Computed values

Calculations on orthorhombic VPF (space group Cmmm) with DFT (PBEsol) (remark: not the ground state) yield a volume of 14.2 Å³ per atom.
Calculations on tetragonal Au-Ag compound AuAg2 (space group I4/mmm) with DFT (PBEsol) yield a density of states within about 0.2 eV of the Fermi level of 0.264 states/eV per atom and a mean Fermi velocity of 12.25 10⁵ m/s.
With revPBE, we obtain for Mg3SeTe2 (space group P-3m1) a mean electron mass of 0.24 electron masses.
Calculations on trigonal TiSSe (space group P-3m1) (at a pressure of 2 GPa) with rev-vdW-DF2 yield a volume of 19.1 Å³ per atom.
With MACE-MPA-0+D3(BJ) (machine-learned potential), we obtain for rhombohedral yttrium scandium aluminum nitride YSc3AlN5 (space group R3m) a shear modulus (Hill average) of 143.9 GPa, a Young's modulus (Hill average) of 350.0 GPa, an elastic constant C11 of 394.8 GPa, an elastic constant C12 of 120.4 GPa, an elastic constant C13 of 94.97 GPa and an elastic constant C33 of 438.9 GPa.
Calculations on tetragonal bismuth vanadium oxide BiVO4 (space group P-4m2) with DFT (PBE) yield a density of states within about 0.2 eV of the Fermi level of 0.304 states/eV per atom.
Calculations on orthorhombic ordered InTe0.5S0.5 (space group Ima2) (at a pressure of 3 GPa) with DFT (PBEsol) yield a volume of 25.4 Å³ per atom.
With GFN1-xTB (tight binding), we obtain for CuPt-ordered Ga0.5Al0.5As (+1.2% uniaxial deformation along [0001]) a volume of 23.0 Å³ per atom.
With DFT-LDA, we obtain for tetragonal calcium cadmium oxide CaCdO2 (space group P4/mmm) (keeping the CaCuO2 lattice) (remark: doubtful: the k-mesh, or the interpolation on it, may be too coarse) a density of states within about 0.2 eV of the Fermi level of 0.144 states/eV per atom.
With r2SCAN meta-GGA, we obtain for Pb2ZrSnO6 (space group Amm2) (-1% biaxial strain in the (100) plane) a lattice constant a of 8.257 Å, a lattice constant b of 5.797 Å, a lattice constant c of 5.879 Å, a density of 8.501 g/cm³, a mean distance to the nearest neighbour of 2.102 Å and a shortest distance from O to its first shell of neighbours of 2.007 Å.
Calculations on rhombohedral manganese cobalt sulfide Mn3Co3S8 (space group R-3m) ((0001) biaxial strain, ε = +2.4%) with DFT-LDA yield a density of states within about 0.4 eV of the Fermi level of 0.698 states/eV per atom, a spin polarisation near the Fermi level of 4.90 % and a largest spin moment on one atom of 2.699 μB.
With r2SCAN meta-GGA, we obtain for a sheet of WS2 a lattice constant a of 3.181 Å, a mean distance to the nearest neighbour of 2.409 Å, a height between the outermost atoms of 3.118 Å, a shortest distance from W to its first shell of neighbours of 2.409 Å and a longest distance from W to its first shell of neighbours of 2.409 Å.
With rev-vdW-DF2, we obtain for cubic zinc germanide Zn2Ge (space group Fd-3m) (remark: doubtful: it includes the strain energy of another functional's geometry) an energy of formation of 0.18 eV per atom.
Experiment gives TiFeO3 (ilmenite, R-3) a formation enthalpy of -1231.9 kJ/mol (298.15 K). Calculations on orthorhombic perovskite TiFeO3 with DFT (PBE) (remark: not the ground state; doubtful: it includes the strain energy of another functional's geometry) yield an energy of formation of -2.22 eV per atom.
With PBE+U, we obtain for monoclinic lithium manganese hafnium fluoride LiMnHf2F11 (space group Cm) a lattice constant a of 8.941 Å, a lattice constant b of 6.805 Å, a lattice constant c of 7.832 Å and a β of the conventional cell of 116.5 °.
With DFT-LDA, we obtain for trigonal ordered InSe0.75S0.25 (space group P3m1) (ordered P3m1 structure with 17% unlike-atom pairs) a volume of 27.4 Å³ per atom.
Calculations on a two-dimensional crystal of WSSe (biaxial in-plane strain ε = +2.4%) with HSE06@PBE (remark: doubtful) yield an ionization potential of 5.94 eV.
Calculations on trigonal MoSiC2 (space group P3m1) (ordered P3m1 structure with 12% unlike-atom pairs) with DFT (PBE) yield a density of 5.280 g/cm³, a mean distance to the nearest neighbour of 1.947 Å, a lattice constant a of 3.129 Å and a lattice constant c of 21.97 Å.
With MACE-MPA-0 (machine-learned potential), we obtain for rhombohedral Nb2CO (space group R-3m) a volume of 11.6 Å³ per atom.
With DFT (PBEsol), we obtain for rhombohedral Mg2TiSiO6 (space group R3) (-1.2% uniaxial deformation along [11-20]) a volume of 9.2 Å³ per atom.
Calculations on orthorhombic Co-Cu-Al compound CoCuAl (space group Imma) with PET-OMat-S (machine-learned potential) yield a shear modulus (Hill average) of 54.00 GPa, a Young's modulus (Hill average) of 143.1 GPa, a Poisson's ratio (Hill average) of 0.325, a longitudinal speed of sound in a polycrystal of 5.646 km/s, a transverse speed of sound in a polycrystal of 2.873 km/s and an elastic Debye temperature of 411.5 K.
With optB86b-vdW, we obtain for orthorhombic Tl2PbSnIBr5 (space group Pmmm) a hole mass (harmonic mean over directions) of 0.071 m_e.
With DFT (PBE), we obtain for monoclinic Si2TeO3 (space group C2) an energy of formation of -1.99 eV per atom.
With DFT (PBE), we obtain for cubic cesium sodium indium chloride Cs2NaInCl6 (space group Fm-3m) a volume of 31.0 Å³ per atom.
When MgO (Fm-3m) is measured, the band gap is 7.7 eV (approximate). Calculations on wurtzite MgO (space group P63mc) with HSE06 hybrid DFT yield a calculated band gap of 4.98 eV.
With PET-MAD-S 1.6 (machine-learned potential), we obtain for trigonal Sn2SiGe3 (space group P3m1) ((0001) biaxial strain, ε = +1%) a volume of 26.7 Å³ per atom.
Calculations on trigonal yttrium scandium indium nitride YScInN3 (space group P3m1) with AM05 (remark: doubtful) yield a hole mass (harmonic mean over directions) of 0.425 m_e.
Calculations on Fe2Pt3Pd3 (space group Cmmm) (at 20 GPa) with DFT (PBE) yield a calculated band gap of 0.00 eV.
When unstrained MoIr (Pmma) is measured, the band gap is 0 eV (a metal, no gap). With r2SCAN meta-GGA, we obtain for B19 MoIr (space group Pmma) (+2% uniaxial deformation along [010]) a calculated band gap of 0.00 eV.
Calculations on WReO6 (space group P4/mmm) (at 9 GPa) with DFT (PBE) yield a volume of 13.4 Å³ per atom.
When unstrained Fe5Si3 (D8_8 (Mn5Si3 type), P63/mcm) is measured, the saturation moment per atom is 0.606 μB (0 K). With DFT (PBE), we obtain for Fe5Si3 (space group P63/mcm) (+1% biaxial strain in the (0001) plane) a net moment of 1.02 μB per atom.
Calculations on tetragonal lanthanum yttrium aluminum oxide LaYAl2O6 (space group I-42m) (uniaxially strained by -3.6% along [100], zero transverse strain) with DFT-LDA yield a mean electron mass of 0.62 electron masses.